DFT results

crystal, space group, system, method, remark, result, experiment
tetragonal Sn2AlMn2In, P4mm, antiferromagnetic order between adjacent (001) planes, DFT-PBE, -, volume 19.7 Å³ per atom, -
hexagonal CdS, P63mc, -, DFT-PBE, -, density 4.588 g cm⁻³; mean NN distance 2.570 Å; a 4.199 Å; c lattice constant 20.55 Å; average Cd-site bond length (4 nearest neighbors) 2.570 Å, "CdS (hexagonal, P63mc): density 4.8 g/cm³"
orthorhombic WHfN2, Imm2, -, PET-OMat-S (machine-learned potential), without LO-TO splitting, ω_max(Γ) 551 1/cm, -
tetragonal MoWO6, P4mm, (001)-plane biaxial strain: -1.6%, DFT-PBEsol, doubtful: the gap is so narrow that the bands may be crossed or inverted, computed band gap 0.13 eV, -
rhombohedral GaNaSSe, R3m, -, DFT (LDA), -, ΔEf -0.84 eV/atom, -
tetragonal BiPtHo, P42/mmc, -, WC, "doubtful: the average over energy may be far from the value at the Fermi level itself, and can even change the other way", electronic density of states near the Fermi level (within about 0.4 eV) 3.596 states/eV per atom, -
GaN, -, at the lattice parameters of AlN, DFT-HSE06, -, computed Eg^dir 3.878 eV, unstrained GaN (P63mc): band gap 3.4 eV (bulk)
calcite-type MgCO3, -, "ε = +3.6% along [11-20], all other strain components zero", DFT-PBE, -, static relative permittivity 7.9, "unstrained MgCO3 (R-3c): static permittivity 8.1 (291 K, at 200 kHz)"